{"formula": "monoclinic KZnBr3·2H2O", "sg": "P21/c, No. 14", "xc": "r2SCAN", "nearest neighbours (O–H) [Å]": 0.97, "nearest neighbours (Zn–O) [Å]": 2.03, "nearest neighbours (Zn–Br) [Å]": 2.37, "nearest neighbours (K–O) [Å]": 2.77}
{"formula": "Ba3Zn4", "sg": "Cmcm", "xc": "r2SCAN", "electrons per atom (filled shells, Ba 5p)": 6.0, "band centre from the Fermi level (filled shells, Ba 5p) [eV]": -14.27, "electrons per atom (filled shells, Zn 3d)": 10, "band centre from the Fermi level (filled shells, Zn 3d) [eV]": -7.29}
{"formula": "triclinic C16H18S2", "sg": "P-1, No. 2", "xc": "r2SCAN+rVV10", "electron density of states mass [m_e]": 2.4, "effective density of conduction states at 300 K [per cm³]": 9.4e+19, "distance to the next conduction band [eV]": 0.04, "hole mass [m_e]": 5.2, "hole density of states mass [m_e]": 4.5, "effective density of valence states at 300 K [per cm³]": 2.4e+20}
{"formula": "tetragonal LaZn4Ge3", "sg": "P4/mmm, No. 123", "xc": "r2SCAN", "colour CIELAB (L*)": 80, "colour CIELAB (a*)": 1, "colour CIELAB (b*)": -1, "colour CIELAB (C*)": 2}
{"formula": "monoclinic Sc4V2In3N3", "sg": "C2/c, No. 15", "xc": "r2SCAN", "nearest neighbours (V–N) [Å]": 2.10, "nearest neighbours (Sc–N) [Å]": 2.19, "nearest neighbours (In–In) [Å]": 2.99}
{"formula": "monoclinic Tl2Cr3Te6", "sg": "C2/m, No. 12", "xc": "r2SCAN+rVV10", "site moments (Tl) [μB]": -0.04}
{"formula": "tetragonal Ra2CuPoO6", "sg": "I4/mmm, No. 139", "xc": "r2SCAN", "energy above hull [meV/atom]": 11, "cohesive energy [eV/atom]": 4.32, "density [g/cm³]": 9.08, "formation energy with spin-orbit coupling [eV/atom]": -1.646}
{"formula": "cubic Ra2GdSbO6", "sg": "Fm-3m, No. 225", "xc": "HSE06", "theoretical band gap [eV]": 5.2}